[HSE03] Nb3Se [Pm-3n]: DOS near E_F (about ±0.2 eV) = 0.517 states/eV per atom
[r²SCAN] As2Te2Se [P2_1/m] (remark: doubtful): DOS near E_F (about ±0.2 eV) = 0.247 states/eV per atom
[rMS-RPBEl] TaMo5 [Cmmm], (001)-plane biaxial strain: +1%: DOS near E_F (about ±0.2 eV) = 0.499 states/eV per atom
[rev-vdW-DF2] Au7Cu [Fm-3m]: DOS near E_F (about ±0.2 eV) = 0.315 states/eV per atom
[GGA-PBEsol] Sc3InO [Pm-3m]: DOS near E_F (about ±0.2 eV) = 0.634 states/eV per atom, Voigt–Reuss–Hill shear modulus = 70.37 GPa, VRH Young's modulus = 173.5 GPa, elastic constant C11 = 196.7 GPa, elastic constant C12 = 63.90 GPa, elastic constant C44 = 73.17 GPa
[LDA] Ga2TeS [R3m]: DOS near E_F (about ±0.2 eV) = 0.265 states/eV per atom, average band velocity magnitude at E_F = 6.983 10⁵ m/s
[r²SCAN] Ca2Mg3Pd2 [C2/m], (001)-plane biaxial strain: -1%: DOS near E_F (about ±0.2 eV) = 0.472 states/eV per atom, strain energy E_s = 1.051 meV atom⁻¹, half-trace of the in-plane stress tensor (compression negative) = -0.737 GPa
[HSE] Zr2PdAu [P4/mmm]: DOS near E_F (about ±0.2 eV) = 0.788 states/eV per atom, average band velocity magnitude at E_F = 6.167 10⁵ m/s
[r²SCAN] HfCoNiSi3 [R3m]: DOS near E_F (about ±0.2 eV) = 0.314 states/eV per atom
[AM05] V2MoAu [P4/mmm]: DOS near E_F (about ±0.2 eV) = 1.107 states/eV per atom, average band velocity magnitude at E_F = 2.700 10⁵ m/s
[r²SCAN] BiCuO4 [Cmmm], (001)-plane biaxial strain: +0.5%: DOS near E_F (about ±0.2 eV) = 0.380 states/eV per atom, strain energy E_s = 0.464 meV atom⁻¹, half-trace of the in-plane stress tensor (compression negative) = 1.210 GPa
[TPSS] antiperovskite Cr3PtN (remark: not the ground state; doubtful): DOS near E_F (about ±0.2 eV) = 1.454 states/eV per atom